crystal, symmetry, functional, perceptual lightness L*, color coordinate a*, CIELAB yellow-blue coordinate b*, CIELAB chroma
intermetallic NbAu₃, P4/mmm, r2SCAN, 81, -2, 16, 17
intermetallic ScMg₁₂, I4/mmm, r2SCAN, 92, 0.00, -1, 1
intermetallic W₃Mo₄, I4/mmm, r2SCAN, 80, 2, 1, 2
intermetallic NiCu₈Au₂, C2/m, r2SCAN, 84, 0.00, 7, 7
Zr2NbPt, P4/mmm, r2SCAN, 83, -1, 6, 6
intermetallic Sr₃MgAl, Cmcm, r2SCAN, 77, 2, -3, 3
La3MgPt8, R3m, r2SCAN, 78, -2, 1, 2
intermetallic HfMoAl, Pnma, r2SCAN, 78, 0.00, 5, 5
silver gold antimonide (Ag₂Au₄Sb), I4/mmm, r2SCAN, 86, -4, 4, 5
strontium aluminum germanide (SrAl₂Ge₂), Pnma, r2SCAN, 78, 1, -4, 4
intermetallic Sc₃Ni₄Sn₂, P-3m1, r2SCAN, 72, 4, -1, 4
Hf₂NiPdCu₂Ga₂, P-4m2, r2SCAN, 73, 2, 5, 5
A15 V₃Pt, Pm-3n, r2SCAN, 86, 0.00, 4, 4
LaAg2Si2, I4/mmm, r2SCAN, 73, -1, -3, 3
barium silver telluride (BaAg₃Te₃), P6₃/m, r²SCAN+rVV10, 53, -2, -13, 13
intermetallic Zr₅Pt, Cmmm, r2SCAN, 80, 3, 2, 3